single Mg atom inserted into an amorphous SiCN:H network with 39 at.% H, mean over cells' lowest sites; PBEsol on r²SCAN geometries (remark: not checked against measurements; the glass is a bond-switching model); (2+/0) thermodynamic transition level above the valence band edge: 1.12 eV
the reaction SiCl2SiCl3* → SiCl3* + SiCl2* on Ni/Si-terminated NiSi(111); rev-vdW-DF2 (remark: an earlier saddle may be higher); Si–Si distance at the transition state (breaking bond): 3.25 angstrom; modulus of the imaginary harmonic frequency of the transition structure on a rigid slab: 57 cm^-1; net charge on the adsorbate at the saddle point (Bader partitioning): -0.51 e; ZPE(TS) − ZPE(reactant state): -0.03 eV
adsorbed HN(CH₃)₂ on the Si-terminated (011) surface of MnP-type RhSi (axis convention b < a < c); r²SCAN+rVV10//rev-vdW-DF2 (remark: the same calculation in rev-vdW-DF2 missed its lab check); chemisorption or physisorption energy (negative if bound): -1.79 eV; reaction energy to form it from the gases CH₄, NH₃ and H₂: 0.32 eV
gas-phase dissociative electron attachment e⁻ + SnMe2(iPr) → SnMe(iPr)⁻ + CH3; ωB97M-V//ωB97X-D3(BJ) (remark: not checked against measurements); E_th (thermochemical, 0 K): 0.90 eV
a-SiCN:H (39 at.% H, Si₃₆N₂₂C₂₈H₅₄), reaction Si-C + H2S → Si-SH + H-C of one molecule with one Si-C bond, at the bond with the lowest transition state found; PBE0-D3(BJ) on r²SCAN+rVV10 geometries (remark: barely checked against measurements; the glass is a bond-switching model; probably about 0.2 eV too low, to judge by coupled cluster on molecules; a higher saddle may lie on the way); E_TS − E(lowest state of the molecule beside the bond): 1.12 eV
bare amorphous InGaZnO4, C atom (bonded to H, C and 2 Co) of intact adsorbed dicobalt hexacarbonyl tert-butylacetylene, coverage 0.86 per nm²; r²SCAN+rVV10 (remark: one small patch, and a learned potential made the glass); length of the C–H bond: 1.08 angstrom; bond length d(C-C): 1.34 angstrom; minimum bond distance r_min(C–Co): 1.94 angstrom; d_max(C–Co): 1.95 angstrom; vertical distance above the highest heavy atom of the adsorbate-free surface: 0.8 angstrom
α-cristobalite SiO2(101) with 4.9 single silanols per nm², band of the antisymmetric C-H stretch of CH3 bonded to In (4 modes per cell) at the reacting site after the step O-H* + InMe3 → O-InMe2* + CH4, 1.6 nm² cell; r²SCAN+rVV10 (remark: the product may have lower forms); mean bond distance of the stretching bonds: 1.091 angstrom; longitudinal Cartesian force constant between the bonded atoms: 30.9 eV/Å²
vapor-phase elimination of atomic Br from IrOBr₃ to give IrOBr₂; B2GP-PLYP-D3(BJ)//ωB97X-D3(BJ) (remark: not checked against measurements); BDE at 0 K: 1.93 eV
clean Ge(100)-p(2×2) surface with asymmetric dimers, N atom (in N2, which has no bond to the surface; bonded to N; one of 2 alike) of reacted N2O (split into N2 (with no bond to the surface) and O (on Ge)), coverage 0.78 per nm²; HSE06 ΔSCF on r²SCAN+rVV10 geometries (remark: not checked against measurements; other products may be lower; less sure, as electrons probably drifted into a level that the hole pulls down; a charge-transfer final state, so the main line may lie higher); N 1s binding energy shift relative to N bonded to N in gas-phase N₂O: -2.69 eV
orthorhombic Rb₃Au₇ (Cmmm), r2SCAN structure, axes a < c < b; HSE06; areal ballistic conductance for transport normal to the (111) plane: 0.218 ×10¹⁵ S/m²
bare Ru(0001) versus methylated amorphous SiO₂ (a model of SiOCH), with 2.8 Si-CH₃ and 1.4 OH per nm², initial uptake of tricarbonyl(2,3-dimethylbutadiene)ruthenium after the inhibitor trimethoxy(propyl)silane (100 Pa; a full layer wherever it stays), precursor at 10 Pa; transition-state theory on optB88-vdW//r²SCAN+rVV10 (no better than guessing on published processes) (remark: r2SCAN+rVV10 missed its lab check on sticking probabilities; first steps on ideal surfaces, not a film's selectivity; one patch of a glass that a learned potential made; the slab may have a lower form; this approach missed its lab check on selectivity; uptake on Ru(0001) may be too high; uptake on SiOCH may be too low); log10 of the ratio of the uptake rate on Ru(0001) to that on SiOCH at 150 °C: -7.4
gaseous NbFCl4, name: tetrachlorofluoroniobium; ωB97M-V without VV10//ωB97X-D3(BJ); μ: 0.14 D
isolated neutral Sb–La atom pair, lowest electronic state found, relative to the separate atoms; scalar-relativistic PBE0 (remark: not checked against measurements); pair interaction energy at an interatomic distance of 0.8 Å: 772.8 eV; pair interaction energy at an interatomic distance of 0.9 Å: 492.4 eV; pair interaction energy at an interatomic distance of 1 Å: 319.0 eV; pair interaction energy at an interatomic distance of 1.1 Å: 212.6 eV; pair interaction energy at an interatomic distance of 1.2 Å: 145.7 eV; pair interaction energy at an interatomic distance of 1.3 Å: 101.5 eV
adsorbed TiCl₂ on the Al-terminated γ-TiAl(110) surface; rev-vdW-DF2; shortest bond between an Ti atom of the adsorbate and an Ti atom of the surface: 2.62 angstrom; smallest bond length between Ti of the adsorbate and Al of the surface: 2.83 angstrom; smallest bond length between Cl of the adsorbate and Al of the surface: 2.49 angstrom; length of the Ti–Cl bond in the adsorbed state: 2.34 angstrom
pristine α-Al₂O₃(0001), F atom (bonded to C, and to Al of the surface) of intact adsorbed hexafluorobutadiene, coverage 0.73 per nm²; HSE06 ΔSCF on r²SCAN+rVV10 geometries (remark: not checked against measurements); F 1s XPS peak shift on the binding-energy scale (zero at F bonded to C in gas-phase C₄F₆, with its heavy neighbor 1.35 Å away): -0.40 eV
beta-Ga2O3 (C2/m), Cu on Ga's site, charge 0, spin 1, on the Ga site with 6 O at a mean 2.00 Å, about Cs symmetry, nucleus: Ga with 6 O at 1.94 to 2.08 Å, 3.07 Å from the atom with the most spin, mean of 2 alike; HSE06 (remark: the isotropic part lacks core polarization); principal value of A(⁶⁹Ga) closest to zero: -13.4 MHz; gallium-69 hyperfine parameter along the principal axis of second-strongest coupling: -14.0 MHz; gallium-69 hyperfine parameter along the principal axis of strongest coupling: -14.4 MHz
reaction Ru(cymene)(tmm)* → Ru(cymene)* + tmm* on Ru(0001), cymene: p-cymene, tmm: trimethylenemethane; harmonic transition-state theory on r²SCAN+rVV10//rev-vdW-DF2 (remark: the same calculation in rev-vdW-DF2 missed its lab check on barriers; the path may rise further; only an estimate, as no saddle converged); log10 k_f(200 °C) in s⁻¹: 0.1; log10 k_f(300 °C) in s⁻¹: 2.3; log10 k_f(400 °C) in s⁻¹: 4.0; log10 of the reverse rate constant in s⁻¹ at 300 °C, per site at unit coverages: -24.6; log10 of the reactive sticking coefficient at 300 °C: 0.0
clean anatase TiO₂(101) surface, ordered monolayer of the thiol C18H38S (R-SH → RS* + H*, R = octadecyl, H* on a surface anion), 5.17 molecules per nm², 2 per cell; r²SCAN+rVV10 on rev-vdW-DF2 geometries (remark: not checked against measurements; not every molecule is bonded to the surface; protons moved, so the layer isn't quite the equation's product); grafting energy per molecule from the vapour onto the ungrafted surface (favourable when negative): -2.22 eV
the gas-phase reaction W(CO)5(SMe2) → W(CO)4(SMe2) + CO; ωB97M(2)//PBE0-D3(BJ) (remark: this method missed its lab check); bond dissociation enthalpy at 298 K: 180.0 kJ mol⁻¹
zinc blende gallium monoarsenide, C replacing Ga, charge -1, no free-carrier scattering, 1e20 defects/cm³; HSE06 (partly with r²SCAN force constants) + T-matrix and Boltzmann transport (remark: the same calculation in r2SCAN missed its lab check on dopants that give free carriers; the defect's scattering is probably a little low; from a small supercell, whose images affect the defect strongly; the force constants are rough); k_L (T = 200 K): 30.1 W/m-K; k_L (T = 400 K): 18.5 W/m-K; k_L (T = 600 K): 13.5 W/m-K
zinc blende gallium monophosphide, H interstitial, charge 0, spin 1/2, about C3v symmetry, nucleus: Ga with 4 P at 2.36 Å, 3.87 Å from the atom with the most spin, mean of 3 alike; PBEsol on HSE06 geometries (remark: this charge is never the stable one; the isotropic part lacks core polarization); isotropic hyperfine parameter a(⁶⁹Ga): 61.9 MHz; b(⁶⁹Ga) (axial hf term, A∥ = a + 2b): 3.33 MHz
Zn-substituted polar orthorhombic ZrO₂ with Zn on 3.12% of cation sites and 1.56% of the O sites vacant to compensate it, (001) film at -2% biaxial strain, one quasi-random Zr31ZnO63 cell, single domain, axis 1 the long one and 3 along the polarization as counted from fluorite; r2SCAN (remark: not checked against measurements; functionals disagree widely); piezoelectric coefficient e33: -0.68 C/m²
titanium-containing Σ = 3 (111)[11̄0] symmetrical tilt (coherent twin) boundary in face-centred cubic Rh, 1.33 solute atoms per nm²; PBEsol (remark: the same calculation in r2SCAN missed its lab check); strongest-binding-site segregation energy, relative to the most stable site in bulk Rh (negative if bound): -0.10 eV
amorphous In-Ga-Zn-O (In:Ga:Zn = 1:1:2), In atom (neighbours O at 2.16, 2.19, 2.21, 2.21, 2.25 and 2.31 Å; nearest metal Zn at 3.04 Å; 4.95 Å from the defect) at an O vacancy holding one H (charge 0; as H on metal; the missing O was bonded to 1 In and 3 Zn; nearest metals Zn at 1.7 Å, In at 1.9 Å, Zn at 2.1 Å, Zn at 2.6 Å and Zn at 3.5 Å); r2SCAN (remark: a learned potential made the glass; it may ionize in a larger cell; this form is never the stable one in HSE06); s-orbital spin population in the atom's PAW sphere: 0.006 electrons; p-projected spin density integrated over the atomic PAW sphere: 0.002 electrons; d-projected spin population within the atomic PAW sphere: 0.001 electrons
clean Mo(110) surface, reaction PhNMe2 → C8H10N* + H* (by C-H scission; PhNMe2 = N,N-dimethylaniline), 1.12 nm² cell; r²SCAN+rVV10; atoms-in-molecules (AIM) charge of the reacting C atom at the transition state: 0.18 e; atoms-in-molecules (AIM) charge of the reacting H atom at the transition state: -0.21 e
rhombohedral nickelous bromide (R3̄m); rev-vdW-DF2 (remark: not checked against measurements; open d shells are described poorly without a U); harmonic formation free energy at 200 °C relative to solid Ni and gaseous Br₂ at 1 bar: -0.323 eV/atom; harmonic formation free energy at 300 °C relative to solid Ni and gaseous Br₂ at 1 bar: -0.271 eV/atom; harmonic formation free energy at 400 °C relative to solid Ni and gaseous Br₂ at 1 bar: -0.220 eV/atom
single Ga atom on freestanding pristine hexagonal bilayer SiO₂; r²SCAN+rVV10 (remark: not checked against measurements); through-sheet diffusion barrier from where the atom lands: 0.75 eV
amorphous In-Ga-Zn oxide (In:Ga:Zn = 4:2:3), O atom (of a hydroxyl; neighbours Zn at 1.93 Å (which has 4 O), Zn at 2.20 Å (4 O), In at 2.37 Å (3 O); H at 0.994 Å; 0.99 Å from the defect) at interstitial H (charge -1; as a hydroxyl; nearest metals Zn at 2.5 Å, Zn at 2.5 Å, In at 2.6 Å, In at 2.9 Å and In at 3.0 Å); LAK on r²SCAN geometries (remark: such values missed their lab check; a learned potential made the glass; it may ionize in a larger cell; metals trap two of the electrons, and in HSE06 such forms are almost never as stable as charge +1); NQCC C_Q for ¹⁷O: -4.74 MHz; EFG asymmetry parameter η: 0.28
NH-covered TiN(111) with one group on every site that the next nitrogen layer would occupy, aniline adsorbed, 0.93 nm² cell; r²SCAN+rVV10 (remark: not checked against measurements); molecular adsorption energy (negative if bound): -0.60 eV
2H-MoTe2 (P63/mmc), interstitial C; HSE06 (remark: a lower state may be missing; a charge may not be stable; this method missed its lab check); most positive stable charge state: 2 e
reaction Co(CH₃CH(CH₂)NC(CH₃)NCH(CH₃)CH₃)* → Co* + CH₃CH(CH₂)NC(CH₃)NCH(CH₃)CH₃* on Al/Co-terminated CoAl(110); rev-vdW-DF2 (remark: the barrier may be far too high, as the path may not begin at the reactant's lowest pose; DFT didn't follow the whole path); d_TS(Co-N), breaking bond: 2.04 angstrom; modulus of the imaginary harmonic frequency of the transition structure on a rigid slab: 96 cm^-1; net charge on the adsorbate at the saddle point (Bader partitioning): -0.90 e; ZPE(TS) − ZPE(reactant state): -0.03 eV
gaseous In(dmae), dmae: 2-dimethylaminoethoxo; PBE0-D3(BJ); In-O internuclear separation (center-ligand): 2.074 angstrom; In-N internuclear separation (center-ligand): 2.593 angstrom; intrinsic atomic orbital (IAO) charge of the central In atom: 0.41 e; net Bader charge on the In center: 0.67 e